DFT results

Within DFT-r2SCAN, a Si monovacancy in sinoite (disilicon dinitride oxide) (charge state -4) (remark: such values missed their lab check) is found to have an initial-state N 1s BE shift vs. pristine bulk (one atom, 1.2 Å from defect center) of -5.46 eV, an initial-state O 1s BE shift vs. pristine bulk (one atom, 1.9 Å from defect center) of -2.89 eV, an initial-state N 1s BE shift vs. pristine bulk (one atom, 1.9 Å from defect center) of -2.81 eV, an initial-state O 1s BE shift vs. pristine bulk (one atom, 2.1 Å from defect center) of -2.83 eV, an initial-state N 1s BE shift vs. pristine bulk (one atom, 2.7 Å from defect center) of -4.70 eV and an initial-state N 1s BE shift vs. pristine bulk (one atom, 3.1 Å from defect center) of -4.52 eV. A N monovacancy complexed with a Ti atom occupying a Si lattice site in β-silicon nitride (+1 charge state, on the 3-fold coordinated N site (N–Si = 1.73 Å)) was studied in DFT-r2SCAN (remark: such values missed their lab check), where its initial-state N 1s BE shift vs. pristine bulk (one atom, 2.2 Å from defect center) equals 0.66 eV, its ΔE_B(N 1s) relative to the perfect crystal (initial state, mean of 2 atoms 2.3 Å from the defect centre) equals 0.46 eV, its initial-state N 1s BE shift vs. pristine bulk (one atom, 2.6 Å from defect center) equals 1.27 eV, its ΔE_B(N 1s) relative to the perfect crystal (initial state, mean of 2 atoms 2.9 Å from the defect centre) equals 0.80 eV, its ΔE_B(N 1s) relative to the perfect crystal (initial state, mean of 2 atoms 3.1 Å from the defect centre) equals 0.68 eV and its ΔE_B(N 1s) relative to the perfect crystal (initial state, mean of 2 atoms 3.4 Å from the defect centre) equals 0.71 eV. A F interstitial defect complexed with an As atom occupying a N lattice site in GaN (gallium nitride) (charge state -1) was studied in DFT-r2SCAN (remark: such values missed their lab check), where its initial-state N 1s BE shift vs. pristine bulk (one atom, 2.0 Å from defect center) equals -0.78 eV, its ΔE_B(N 1s) relative to the perfect crystal (initial state, mean of 2 atoms 2.1 Å from the defect centre) equals -0.83 eV and its ΔE_B(N 1s) relative to the perfect crystal (initial state, mean of 3 atoms 3.8 Å from the defect centre) equals -0.75 eV. A Ta atom occupying an Al lattice site in AlN (aluminum nitride) (charge state +2) was studied in DFT-r2SCAN (remark: such values missed their lab check), where its ΔE_B(N 1s) relative to the perfect crystal (initial state, mean of 3 atoms 1.9 Å from the defect centre) equals 2.05 eV, its initial-state N 1s BE shift vs. pristine bulk (one atom, 2.0 Å from defect center) equals 2.19 eV and its initial-state N 1s BE shift vs. pristine bulk (one atom, 2.9 Å from defect center) equals 1.34 eV.